Compound & Case & Method & Remark & net areal density of Co atoms added per cycle at 200 °C [atoms/nm²] & net areal density of Si atoms added per cycle at 200 °C [atoms/nm²] & net areal density of Co atoms added per cycle at 300 °C [atoms/nm²] & net areal density of Si atoms added per cycle at 300 °C [atoms/nm²] & net areal density of Co atoms added per cycle at 400 °C [atoms/nm²] & net areal density of Si atoms added per cycle at 400 °C [atoms/nm²] \\
\hline
thermal ALD of CoSi2 on Co/Si-terminated CoSi2(110) from Co(CH2CHCH2)(CO)3, then Si2H6 & doses: 10 Pa for 2 s then 100 Pa for 10 s, with 5 s purges & a mean-field microkinetic model on RPBE//rev-vdW-DF2 (worse than guessing on published processes) & this model missed its lab check; the model has no sink for the precursor's carbon, so any that stays limits growth; no growth of CoSi2; that may be false, as this functional puts deposition too far uphill & 0.00 & 0.00 & 0.00 & 0.00 & 0.00 & 0.0083 \\